Simulation summary

solid Ta(C9H20N3)(NMe2)4 (C9H20N3 has SMILES CCN=C([N-]C(C)(C)C)N(C)C) (molecular crystal, space group P21/c, 4 formula units per primitive cell) was studied in rev-vdW-DF2, where its density ρ equals 1.523 g cm⁻³, its unique-axis lattice constant equals 14.410 Å and its lowest optical phonon frequency at Γ equals 18 cm^-1.
Vacancies created by randomly removing Pd atoms in PdAl (P2_13) (6.2 per 100 lattice sites, or 12% of the Pd sites) was studied in DFT-PBEsol, where its density ρ equals 7.13 g cm⁻³ and its (V − V_perfect)/V_perfect at equal number of lattice sites (uncertainty ≥ 0.5 pp) equals -1.7 %.
Eu-doped monoclinic Hf0.5Zr0.5O2 (P21/c) with Eu on 18.8% of cation sites and charge-compensating vacancies on 4.69% of O sites (stress-free, one quasi-random Hf13Zr13Eu6O61 cell) was studied in r2SCAN+rVV10, where its density ρ equals 7.777 g cm⁻³ and its effective polar vibrational mode frequency equals 329 cm^-1.
Disorder due to antisite defects in titanium aluminide (P4/mmm) (long-range order parameter 0.49, where 1 is ordered and 0 random) was studied in DFT-PBEsol, where its density ρ equals 3.89 g cm⁻³ and its (V − V_perfect)/V_perfect at equal number of lattice sites (uncertainty ≥ 0.5 pp) equals 1.2 %.
monoclinic (P21/c) Hf0.5Zr0.5O2 with Dy on 6.25% of the cation sites and compensating vacancies on 1.56% of the O sites (stress-free, one quasi-random Hf15Zr15Dy2O63 cell) was studied in r2SCAN+rVV10, where its density ρ equals 7.937 g cm⁻³ and its effective polar vibrational mode frequency equals 344 cm^-1.
Within r2SCAN+rVV10, monoclinic (P21/c) ZrO2 with Ba on 6.25% of the cation sites and compensating vacancies on 3.12% of the O sites (clamped to the polar phase's (001) plane at -2% biaxial strain, in its own lowest orientation, one quasi-random Zr30Ba2O62 cell) is found to have a density ρ of 6.039 g cm⁻³ and an effective polar vibrational mode frequency of 350 cm^-1.
Within r2SCAN+rVV10, Pb-doped polar orthorhombic Hf0.5Zr0.5O2 (Pca2₁) with Pb on 6.25% of cation sites and charge-compensating vacancies on 3.12% of O sites (stress-free, one quasi-random Hf15Zr15Pb2O62 cell) is found to have a density ρ of 8.356 g cm⁻³ and an effective polar vibrational mode frequency of 298 cm^-1.
Randomly distributed H interstitials in titanium disilicide (Fddd) (2.9 per 100 lattice sites) was studied in DFT-PBEsol, where its density ρ equals 4.16 g cm⁻³ and its (V − V_perfect)/V_perfect at equal number of lattice sites (uncertainty ≥ 0.5 pp) equals 0.6 %.
Randomly distributed O interstitials in molybdenum (Im-3m) (6.0 per 100 lattice sites) was studied in DFT-PBEsol (remark: not fully relaxed), where its density ρ equals 10.2 g cm⁻³ and its (V − V_perfect)/V_perfect at equal number of lattice sites (uncertainty ≥ 0.5 pp) equals 3.3 %.
Within rev-vdW-DF2, solid Al(thf)Br3 (molecular crystal, space group P21, an ordered model of a disordered crystal) is found to have a density ρ of 2.339 g cm⁻³, a unique-axis lattice constant of 10.723 Å and a lowest optical phonon frequency at Γ of 20 cm^-1.
solid Cu(C9H13N2)2 (C9H13N2 has SMILES C(=C1CCC[N-]1)C1=NCCC1) (molecular crystal, space group C2/c, 4 formula units per primitive cell) was studied in rev-vdW-DF2, where its density ρ equals 1.416 g cm⁻³ and its unique-axis lattice constant equals 9.863 Å.
Mg-doped polar orthorhombic ZrO2 (Pca2₁) with Mg on 6.25% of cation sites and charge-compensating vacancies on 3.12% of O sites ((001) film at 0% biaxial strain, one quasi-random Zr30Mg2O62 cell) was studied in r2SCAN+rVV10 (remark: the polar phase is strongly distorted), where its density ρ equals 5.800 g cm⁻³ and its effective polar vibrational mode frequency equals 247 cm^-1.
P42/nmc-phase HfO2 whose cation sites are 12.5% Sc and whose O sites are 3.12% vacant, the vacancies compensating the dopant (clamped to the polar phase's (001) plane at +2% biaxial strain, in its own lowest orientation, one quasi-random Hf28Sc4O62 cell) was studied in r2SCAN+rVV10 (remark: the tetragonal cell is distorted, and is tetragonal only on average), where its density ρ equals 9.350 g cm⁻³ and its effective polar vibrational mode frequency equals 253 cm^-1.
Ca-doped monoclinic Hf0.5Zr0.5O2 (P21/c) with Ca on 6.25% of cation sites and charge-compensating vacancies on 3.12% of O sites (clamped to the polar phase's (111) plane at +2% biaxial strain, in its own lowest orientation, one quasi-random Hf15Zr15Ca2O62 cell) was studied in r2SCAN+rVV10, where its density ρ equals 7.835 g cm⁻³ and its effective polar vibrational mode frequency equals 336 cm^-1.
Within DFT-PBEsol, a-Ir65B35 (melt-quenched) (remark: a learned potential made the glass) is found to have a density (ρ) of 17.8 g cm⁻³.
Within rev-vdW-DF2, solid Al(iPr-guan)2(NMe2) (molecular crystal, space group C2/c, 2 formula units per primitive cell) is found to have a density ρ of 1.105 g cm⁻³ and a unique-axis lattice constant of 8.536 Å.
Within r2SCAN+rVV10, Be-doped polar orthorhombic ZrO2 (Pca2₁) with Be on 3.12% of cation sites and charge-compensating vacancies on 1.56% of O sites ((001) film at 0% biaxial strain, one quasi-random Zr31BeO63 cell) is found to have a density ρ of 5.879 g cm⁻³ and an effective polar vibrational mode frequency of 294 cm^-1.
Within rev-vdW-DF2, solid Ga(C8H20N3)Cl2 (C8H20N3 has SMILES CN(C)CC[N-]CCN(C)C) (molecular crystal, space group P21/c, 4 formula units per primitive cell, an ordered model of a disordered crystal) is found to have a density ρ of 1.530 g cm⁻³ and a unique-axis lattice constant of 13.657 Å.
Within r2SCAN+rVV10, Be-doped polar orthorhombic HfO2 (Pca2₁) with Be on 3.12% of cation sites and charge-compensating vacancies on 1.56% of O sites ((001) film at +2% biaxial strain, one quasi-random Hf31BeO63 cell) is found to have a density ρ of 9.974 g cm⁻³ and an effective polar vibrational mode frequency of 285 cm^-1.
Within r2SCAN+rVV10, Al0.67Sc0.33N (wurtzite), B content 16.7% of cation sites ((0001) film at 0% biaxial strain, one quasi-random Al24Sc16B8N48 cell) is found to have a density ρ of 3.386 g cm⁻³, an effective IR-active phonon frequency for E ⊥ c of 582 cm^-1 and an ω_eff,∥ of the polar phonons (∥ c) of 434 cm^-1.
wurtzite GaN with Sc on 20.8% of the cation sites (stress-free, one quasi-random Ga38Sc10N48 cell) was studied in r2SCAN+rVV10, where its density ρ equals 5.488 g cm⁻³, its effective IR-active phonon frequency for E ⊥ c equals 545 cm^-1 and its ω_eff,∥ of the polar phonons (∥ c) equals 493 cm^-1.
Within r2SCAN+rVV10, (Li, Nb)-codoped w-GaN with Li on 4.17% and Nb on 4.17% of cation sites (stress-free, one quasi-random Ga44Li2Nb2N48 cell) is found to have a density ρ of 5.963 g cm⁻³, an effective IR-active phonon frequency for E ⊥ c of 537 cm^-1 and an ω_eff,∥ of the polar phonons (∥ c) of 505 cm^-1.
Vacancies created by randomly removing Si atoms in cobalt monosilicide (P2_13) (12.0 per 100 lattice sites, or 24% of the Si sites, begun with parallel moments) was studied in DFT-PBEsol, where its density ρ equals 6.68 g cm⁻³ and its (V − V_perfect)/V_perfect at equal number of lattice sites (uncertainty ≥ 0.5 pp) equals -5.5 %.
Randomly placed interstitial H atoms in MoSi2 (I4/mmm) (3.2 per 100 lattice sites) was studied in DFT-PBEsol, where its density ρ equals 6.30 g cm⁻³ and its (V − V_perfect)/V_perfect at equal number of lattice sites (uncertainty ≥ 0.5 pp) equals 0.7 %.